Q: What does ωB97M-V//ωB97X-D3(BJ) give for the gas-phase dissociative ionization e⁻ + Ru(O2CH)3 → Ru(O2CH)2 + O2CH⁺ (rearranged) + 2 e⁻ (remark: not checked against measurements)?
A: The thermochemical threshold at 0 K is 10.76 eV.

Q: What does r²SCAN+rVV10 give for a gain peak (mostly the O-H stretch of hydrogen-bonded OH bonded to two Al and Hf; the higher in wavenumber of 2 such) in the infrared difference spectrum (after less before, reacting groups only, field normal to the surface, 20 cm-1 line width) of the step O-H* + HfCl4 → O-HfCl3* + HCl on hydroxylated α-Al$_2$O$_3$(0001) slab bearing 15.3 bridging OH per square nanometer of surface (1.4 nm² surface cell) (remark: not checked against measurements; the product may have lower forms)?
A: The IR band strength gained per cell, quoted for a single line with the same peak height is 5.2 km/mol.

Task: estimate the r²SCAN+rVV10 result for the reaction Si-C + HF → Si-F + H-C of one molecule with one Si-C bond in hydrogenated amorphous silicon carbide (SiC:H) with 42% H (modelled as Si40C44H60) (at one 1.9 Å bond picked for a low transition state, with the attacked Si bonded to 4 C, and the leaving C to 4 Si at angles of 84°, 104° and 136° to the bond) (remark: the glass is a bond-switching model).
Answer: calculated zone-center band gap of the bare supercell before adding the molecule 3.16 eV, calculated HOMO–LUMO gap of the reactant-complex cell at Γ 3.15 eV, calculated Γ-point band gap of the cell at the transition state 3.12 eV and calculated HOMO–LUMO gap of the product cell at Γ 3.17 eV

Task: estimate the r²SCAN+rVV10 result for La-doped wurtzite GaN with La on 16.7% of cation sites ((0001) film, +3% biaxial strain, one Ga$_{40}$La$_8$N$_{48}$ SQS).
Answer: average Born effective charge of Ga perpendicular to the c axis 2.74 e, mean Z*$_{zz}$ of Ga (z ∥ c) 2.78 e, average Born effective charge of La perpendicular to the c axis 3.79 e, mean Z*$_{zz}$ of La (z ∥ c) 4.10 e, average Born effective charge of N perpendicular to the c axis -2.91 e and mean Z*$_{zz}$ of N (z ∥ c) -3.00 e

Q: What does r²SCAN ΔSCF give for a Ga atom (neighbours O at 1.81, 1.83 and 1.94 Å; H at 1.58 Å; nearest metal Zn at 3.06 Å; 1.58 Å from the defect) at an O vacancy holding one H (charge -1; as H on metal; the missing O was bonded to 1 In, 1 Ga and 1 Zn; nearest metals Zn at 1.6 Å, Ga at 2.0 Å, In at 2.5 Å, Ga at 3.2 Å and Zn at 3.7 Å) in InGaZnO$_4$ (amorphous, low density, 4.75 g/cm³) (remark: not checked against measurements; a learned potential made the glass; metals trap two of the electrons, and in HSE06 such forms are almost never as stable as charge +1; without the cell's charged background, about 0.2 eV higher per unit of positive charge)?
A: The gallium 2p core-level binding energy minus its mean value in the film without defects is -0.02 eV.

Q: What does transition-state theory on rev-vdW-DF2//r²SCAN+rVV10 give for the reaction HfCl4 → HfCl3* + Cl* at a full inhibitor layer of butylamine (bound by BuNH2 → C4H10N* + ½ H2; 6.1 per nm²) on clean (111) facet of Cu (at a gas pressure of 10 Pa, in a 1.48 nm² simulation cell) (remark: not checked against measurements; an inhibitor lifts off the surface, over an unknown barrier; from a constrained structure, not a true saddle; includes a rearrangement of the surface; the inhibitors move aside, over an unknown barrier; with estimated vibrations)?
A: The E$_a$(from adsorbed state, 250 °C) in the Arrhenius rate law is 0.63 eV, the log10 of the first-order rate constant for reaction of the adsorbed species, in s⁻¹, at 250 °C is 6.7 and the log10 of forward reaction events per site per second at 250 °C, disregarding the reverse reaction is -4.2.

Q: What does HSE06 give for a copper-for-hafnium substitution (Cu$_\text{Hf}$) in m-hafnium(IV) oxide (charge -1, spin 1, about C1 symmetry, nucleus: Cu with 6 O at 1.92 to 2.31 Å, part of the defect and with the most spin) (remark: transition-metal guests' couplings missed their lab check; the ground state is unsure; much of the isotropic part may be the PAW potential's error; the orbital term is left out, and may be large)?
A: The A$_{iso}$(⁶³Cu) is -295 MHz.

Task: estimate the r²SCAN with spin–orbit coupling + Boltzmann transport result for L12 LuAl$_3$ (remark: the same calculation in r2SCAN missed its lab check).
Answer: ρ$_{ph}$(295 K) 6.94 micro-ohm cm, ρ$_{ph}$(373 K) 9.12 micro-ohm cm and ρ$_{ph}$(673 K) 17.3 micro-ohm cm

Q: What does r²SCAN+rVV10 give for a surface Ru atom (bonded to 6 Al and 4 Ru, and to N and Hf of the adsorbate; 0.2 Å above the adsorbate-free surface's top heavy atom) beside intact adsorbed HfCp(NMe2)3 on clean (110)-oriented RuAl surface (adsorbate coverage of 1.00 per nm²) (remark: partly dissociated, with a bond stretched by over 18%; at best metastable, as a reacted form is lower)?
A: The smallest bond length d(Ru–Al) is 2.55 Å, the longest Ru-Al bond distance is 2.71 Å, the smallest bond length d(Ru–Ru) is 2.88 Å, the largest bond length d(Ru–Ru) is 3.13 Å, the surface–adsorbate Ru–N bond length is 2.22 Å and the surface–adsorbate Ru–Hf bond length is 2.86 Å.

Task: estimate the HSE06 ΔSCF on r²SCAN+rVV10 geometries result for a Ga atom (bonded to 3 C, and to N of the surface) of intact adsorbed GaEt3 on (0001) surface of β-Si$_3$N$_4$ with NH$_2$ and NH coverages of 6.0 and 6.0 nm⁻² (adsorbate coverage of 0.67 per nm²) (remark: not checked against measurements).
Answer: core-level Ga 2p3/2 binding-energy shift (relative to Ga bonded to 3 C in gaseous GaEt3) -2.96 eV

Task: estimate the RPBE result for an adsorbed cobalt cluster of 3 atoms on clean RuO$_2$(110) (lowest-energy structure found, unreacted with the surface) (remark: the same calculation in r2SCAN+rVV10 missed its lab check; rests on an intact structure that is metastable against reacting with the surface; the slab's magnetism may be an artefact).
Answer: per-atom dissociation energy of the supported cluster into isolated adatoms 0.25 eV, energy to remove one atom from the cluster as an isolated adatom 0.71 eV, energy per atom relative to the bulk metal 1.15 eV and average binding energy per atom of the supported cluster, free-atom reference (positive = bound) 3.21 eV

Q: What does PBEsol on r²SCAN+rVV10 geometries give for an antipolar o-Hf$_{0.5}$Zr$_{0.5}$O$_2$ (001) film (Pbca, freestanding, 6 cation layers thick) (Miller indices referred to a 10.0 × 5.2 × 5.1 Å cell, alternating Hf and Zr planes, 5 H$_2$O adsorbed per 53 Å² cell on each surface) (remark: not checked against measurements; some molecules are loosely bound and turn easily; sensitive to the arrangement of H)?
A: The absolute value of the vacuum-level discontinuity across the film is 0.01 eV.

Q: What does RPBE//rev-vdW-DF2 give for SiH4 adsorbed on Ru(0001) precovered with 11.8 Si per nm² (1.02 nm² cell) (remark: the same calculation in rev-vdW-DF2 missed its lab check on clean surfaces; an adsorbed state may be short-lived; the layer has a lower arrangement that the search missed)?
A: The binding energy to the surface (negative if bound) is 0.13 eV.

Task: estimate the LAK on r²SCAN geometries result for an O atom (bonded to 3 In and 1 Zn at 2.05 to 2.22 Å) in amorphous In-Ga-Zn oxide (In:Ga:Zn = 10:1:1) (defect-free, quenched sample 2) (remark: such values missed their lab check; a learned potential made the glass).
Answer: ¹⁷O C_Q -2.23 MHz

Task: estimate the a mean-field microkinetic model on optB88-vdW//rev-vdW-DF2 (worse than guessing on published processes) result for thermal ALD of NiAl on Al/Ni-terminated NiAl(110) from Ni(tmeda)Cl2, then Al(CH3)2Cl, then H2 (doses: 10 Pa for 2 s then 100 Pa for 10 s then 100 Pa for 10 s, with 5 s purges, tmeda: tetramethylethylenediamine) (remark: this model missed its lab check; the model has no sink for the precursor's carbon, so any that stays limits growth; self-limited growth, off the film's composition, with solid AlN favoured).
Answer: net Al growth per cycle at 400 °C 3.4 atoms/nm² and net Ni growth per cycle at 400 °C 2.2 atoms/nm²

Task: estimate the r²SCAN+rVV10 result for magnesium replacing gallium paired with oxygen replacing nitrogen at the 180-degree domain wall on (10$\bar{1}$0) in wurtzite GaN (zigzag polarity-inversion boundary IDB*, defect charge 0, crystal coordinates (0.333, 0.667, 0) and (0.333, 0.667, -0.5) on the nonpolar parent's axes, one defect per 99 Å² of interface).
Answer: d$_{min}$(O) in the preferred domain 1.98 Å and Bader charge of O in its preferred domain -1.42 e

Q: What does HSE06 give for Pca2_1 ZrO$_2$:Si (6.25% of cation sites) with the dopants placed in successive adjacent cation planes perpendicular to the polar phase's c axis (zero stress, Zr$_{30}$Si$_2$O$_{64}$ supercell, single domain, axis 1 ∥ long axis, axis 3 ∥ P (fluorite reference)) (remark: not checked against measurements)?
A: The C$_{11}$ is 247 GPa, the C$_{22}$ is 373 GPa, the C$_{33}$ is 357 GPa, the C$_{23}$ is 122 GPa, the C$_{13}$ is 65 GPa and the C$_{12}$ is 101 GPa.

Task: estimate the transition-state theory on rev-vdW-DF2//r²SCAN+rVV10 result for the reaction [C6H5N]H* + MoO2Cl2 → [C6H5N]MoO2Cl* + HCl at a full inhibitor layer of aniline (bound by aniline → C6H6N* + H*; 1.4 per nm²), less one molecule per cell, on amorphous SiO$_2$ after drying, with exposed, strained Si and a free OH coverage of 1.4 per nm² (at a gas pressure of 10 Pa, in a 1.45 nm² simulation cell) (remark: not checked against measurements; one patch of a glass that a learned potential made; the slab has a lower form; with estimated vibrations).
Answer: log10 of the first-order rate constant for reaction of the adsorbed species, in s⁻¹, at 400 °C 3.0

Task: estimate the transition-state theory on r²SCAN+rVV10 result for the reaction Co(C5H5)(CO)* → Co(C5H5)* + CO* (further dissociation; following CoCp(CO)2 → Co(C5H5)(CO)* + CO*; the grafted Co is bonded to three Mo of the surface) on unpassivated Mo(110) surface (1.12 nm² supercell) (remark: not checked against measurements).
Answer: lg(k/s⁻¹) at 100 °C 9.1, lg(k/s⁻¹) at 200 °C 10.0, lg(k/s⁻¹) at 300 °C 10.6 and lg(k/s⁻¹) at 400 °C 11.0

Q: What does r²SCAN give for Zn on La's site in hexagonal La2O3 (P-3m1) (charge -1, atom: O with 5 La at 2.42 to 2.81 Å, 3.5 Å from the defect)?
A: The ground-state q$_{Bader}$(O) is -1.42 e and the change in O Bader charge relative to the perfect crystal is 0.02 e.

Task: estimate the ωB97M(2) with measured sublimation enthalpies result for the reaction Co(CO)3(NO)(g) + HCHO(g) → Co(s) + CO2(g) + 3 CO(g) + H2(g) + 1/2 N2(g) (remark: the same calculation in ωB97M-V missed its lab check).
Answer: heat of reaction at 298 K (ΔH) 0.40 eV

Task: estimate the r²SCAN with spin–orbit coupling + Boltzmann transport with a constant mean free path result for cubic platinum dibismuthide (DFT-r2SCAN optimised crystal structure) (remark: the same calculation in r2SCAN missed its lab check; without dispersion, so weakly bound layers or chains may lie too far apart; the mean Hall coefficient's sign depends on the scattering that is assumed).
Answer: Hall carrier concentration n$_H$ at 295 K (from the magnitude of the mean R$_H$) 0.238 ×10²² cm⁻³ and Hall mobility per nanometre of carrier mean free path (T = 295 K) 4.50 cm2/V·s

Q: What does HSE06 on r²SCAN geometries give for a Zn atom (neighbours O at 1.92, 1.96, 1.96 and 2.07 Å; H at 1.79 Å; nearest metal Zn at 2.93 Å; 1.79 Å from the defect) at interstitial H (charge 0; as H on metal; nearest metals Zn at 1.7 Å, Zn at 1.8 Å, In at 2.3 Å, In at 2.7 Å and Zn at 3.5 Å) in amorphous indium zinc oxide with an atomic In:Zn ratio of 1:2 (remark: a learned potential made the glass; the isotropic part lacks core polarization; this form is never the stable one in HSE06)?
A: The isotropic ⁶⁷Zn hyperfine coupling constant is -44.4 MHz, the smallest-magnitude principal value of the ⁶⁷Zn hyperfine tensor is -33.2 MHz, the ⁶⁷Zn hyperfine tensor eigenvalue of second-largest magnitude is -44.7 MHz and the ⁶⁷Zn hyperfine principal value (largest in magnitude) is -55.3 MHz.

Q: What does ωB97M-V//ωB97X-D3(BJ) give for the gas-phase reaction SnH$_2$⁻ → SnH⁻ + H (remark: not checked against measurements)?
A: The dissociation energy (T = 0 K) is 2.64 eV.

Q: What does r²SCAN molecular dynamics give for the recoil ejection of SiCl from the surface of Cl-terminated Si$_{0.5}$Ge$_{0.5}$(100)-(2×1) (one Cl per dimer atom) (kick along the outward normal to the group SiCl as a whole, which has 1 Si-Si and 2 Si-Ge bonds to the surface and whose Si lies 2.05 Å below the highest atom, 1.22 nm² cell at 0 K, one trajectory after a recoil of 7.958 eV)?
A: The outward z-displacement of SiCl at time 125.78 fs is 3.52 Å, the outward z-displacement of SiCl at time 156.07 fs is 4.02 Å and the outward z-displacement of SiCl at time 190.86 fs is 4.53 Å.

Q: What does PBEsol give for a SrTiO$_3$–BaTiO$_3$ perovskite superlattice with (111) orientation (stress-free R3m phase, 1/3 cation-plane repeat, referred to the pseudocubic cell with a ≤ b ≤ c) (remark: not checked against measurements)?
A: The cell length a is 3.965 Å, the lattice constant b is 3.965 Å, the cell length c is 3.966 Å, the V/f.u. is 62.36 Å3, the average cation–anion–cation bond angle between linked octahedra is 173.1 deg and the maximum lattice angle deviation from 90° is 0.1 deg.

Q: What does PBEsol on r²SCAN+rVV10 geometries give for La in place of Hf paired with a vacancy of O at the 180° domain wall on (110) in polar orthorhombic (Pca21) Hf0.5Zr0.5O2 (with the tetragonal pattern reversed and the polar layers in register, cations ordered in planes that alternate along c, charge +1, defect at (0, 0, 0) and (0.25, -0.25, 0.25) of the non-polar parent's cell, 3-fold O site, one defect per 74 Å² of wall, wall moving with oxygen crossing the cation plane) (remark: not checked against measurements; the defect changes its form as the wall passes; a layer can be half reversed, so the wall's places are only nominal; depends on the cell's width; a well on the path isn't counted; uncorrected for its images' field, which can attract the wall)?
A: The overall energy barrier for the domain wall to pass the defect, easier direction is 1.258 eV and the highest overall energy barrier for domain-wall motion past the defect in the harder direction is 1.258 eV.

Task: estimate the PBE0-D3(BJ)/SMD//B3LYP-D4 with no outer waters result for the aqueous half-reaction [VO2Cl2]⁻ + H2O + H⁺ + e⁻ ⇌ [VOCl2(OH)(H2O)]⁻ (remark: the same calculation in ωB97M-V/SMD missed its lab check; the method's mean absolute error on like measurements is 0.38 V).
Answer: standard reduction potential on the SHE scale 0.62 V

Task: estimate the r²SCAN result for the asymmetric 40.5° grain boundary (5 -14 3)/(-5 -13 6) (Σ23) in L12 Al3Sc.
Answer: distance from the center of the largest interstitial hole to the nearest nucleus 2.35 Å

Task: estimate the r²SCAN+rVV10 result for the etch step (*Ge)2(*GeH)GeH + HCl(g) → (*Ge)(*GeH)GeHCl + *GeH (HCl breaking the Ge-Ge back bond) on Ge(100)-(2×1), with one H on each dimer atom (1.28 nm² cell).
Answer: r(Ge–Cl) (newly formed bond, product) 2.19 Å and r(Ge–H) (newly formed bond, product) 1.53 Å

Task: estimate the RPBE ΔSCF on r²SCAN+rVV10 geometries result for a Cl atom (bonded to Al of the surface) of reacted SiH2Cl2 (split into ClH2Si (on Al) and Cl (on Al)) on uncovered (111) face of aluminum (adsorbate coverage of 0.91 per nm²) (remark: not checked against measurements; other products may be lower).
Answer: Cl 2p3/2 CLS vs. Si-bonded Cl in gas-phase SiH$_2$Cl$_2$ (WF of the adsorbate-free surface added) -4.13 eV

Task: estimate the ωB97M-V//ωB97X-D3(BJ) result for the gas-phase dissociative electron attachment e⁻ + TiMeCl2 → TiMeCl⁻ + Cl (remark: not checked against measurements; a ground state's spin is unsure).
Answer: thermochemical threshold at 0 K 3.75 eV